Calculated properties

Within LDA + Landauer transport, substitutional Co on Si sites at the (101) twin boundary in C54 TiSi2 (2.49 solute atoms per nm², with a the shortest axis and c the longest) (remark: the same calculation in r2SCAN missed its lab check on pure metals' clean boundaries; the functionals differ widely on the added resistance; what a magnetic solute adds depends strongly on the functional; the functionals differ on the solute's moment; may not be converged; its magnetic state is unsure) is found to have a specific resistance of one spin channel alone (spin up) of 2.01 fΩ m² and a specific resistance of one spin channel alone (spin down) of 2.20 fΩ m².
the Mn_Al defect at the Σ9 (221)[1-10] symmetric tilt GB in CsCl-type NiAl (4.06 solute atoms per nm²) was studied in LDA + Landauer transport (remark: the same calculation in r2SCAN missed its lab check on pure metals' clean boundaries; a lower structure may exist; the functionals differ widely on the added resistance; what a magnetic solute adds depends strongly on the functional; may not be converged), where its specific resistance of one spin channel alone (spin up) equals 2.31 fΩ m² and its specific resistance of one spin channel alone (spin down) equals 2.52 fΩ m².